LAK on r2SCAN geometries gives an In atom (bonded to 6 O at 2.10 to 2.32 Å) in amorphous In-Zn mixed oxide with a molar In-to-Zn ratio of 1:1 (pristine structure from quench run 5) (remark: such values missed their lab check, which had only other elements; a learned potential made the glass) an indium-115 quadrupolar coupling C_Q of 166 MHz.
binary-encounter-Bethe (BEB) theory on G0W0 levels//ωB97X-D3(BJ) predicts that gaseous RuF3Cl (name: chlorotrifluororuthenium) (remark: not checked against measurements; a ground state's spin is unsure) has a k_ion (Maxwellian electrons, k_BT = 2 eV) of 8e-17 m³/s, a k_ion (Maxwellian electrons, k_BT = 3 eV) of 1e-15 m³/s, a k_ion (Maxwellian electrons, k_BT = 5 eV) of 9e-15 m³/s and a k_ion (Maxwellian electrons, k_BT = 10 eV) of 5.9e-14 m³/s.
r2SCAN meta-GGA gives the (100) facet of TiSi₂ (titanium disilicide) (space group #63) (C49, lattice axes ordered a < c < b, slab 15.9 Å, 1×1 surface cell relaxed, cleavage plane through a shared atomic layer, 1 Ti and 1 Si per cell exposed on one side versus 1 Ti and 3 Si on the other, side exposing 1 Ti and 3 Si per cell, Si site 1.02 Å beneath the top atom) (remark: r2SCAN probably overstates the clean faces' magnetism) an outward relaxation relative to the bulk-terminated position of -0.01 Å, a lateral displacement relative to the bulk-terminated position of 0.45 Å, a Bader charge of -0.60 e, a nearest-neighbour Si-Si distance of 2.312 Å and an on-site magnetic moment m of 0.00 μB.
rev-vdW-DF2 gives an AbA BcB CaC AbA homostructure of 4 WSe₂ monolayers (stacking order: bottom → top, anions: uppercase) (remark: not checked against measurements; sensitive to the choice of valence shells) an interlayer E_bind (per interface) of 22.45 meV/Å².
r2SCAN+rVV10//rev-vdW-DF2 gives Al(CH3)2Cl adsorbed on Al-terminated θ-CuAl2(001) precovered with 1.1 iPr-amd per nm² (1.83 nm² cell, iPr-amd: N,N'-diisopropylacetamidinate) (remark: the same calculation in rev-vdW-DF2 missed its lab check on clean surfaces) an E_ad (negative = bound) of -1.48 eV.
r2SCAN meta-GGA gives Si-doped polar orthorhombic Hf₀.₇₅Zr₀.₂₅O₂ (Pca2₁) with Si on 3.12% of cation sites (relaxed lattice parameters and positions (zero stress), one Hf₂₃Zr₈SiO₆₄ SQS, no configurational averaging) (remark: not checked against measurements) a cell length a of 5.277 Å, a b of 5.027 Å and a lattice parameter c of 5.056 Å.
rev-vdW-DF2 gives a bilayer of HfSSe (Se-Hf-S from the bottom) on HfSSe (S-Hf-Se from the bottom) in AbC AcB stacking (stacking order: bottom → top, anions: uppercase) (remark: not checked against measurements) an E_VBM − E_vac (top side) of -5.816 eV and an E_C − E_vac,top of -5.194 eV.
harmonic transition-state theory on rev-vdW-DF2 predicts that the reaction MoCp(CO)2(NO)* → Mo(cyclo[CCHCHCHCH])(CO)2(NO)* + H* on Mo(110) precovered with 11.4 O per nm² (1.75 nm² cell) (remark: this method missed its lab check on clean surfaces' barriers; the layer rearranges into a higher form than its reference, and a lower one may exist; the layer has a lower arrangement that the search missed; may be too fast, as any rise to the separated fragments isn't counted) has a base-10 logarithm of the forward reaction rate constant in s⁻¹ at 200 °C of -0.1, a base-10 logarithm of the forward reaction rate constant in s⁻¹ at 300 °C of 2.2 and a base-10 logarithm of the forward reaction rate constant in s⁻¹ at 400 °C of 3.9.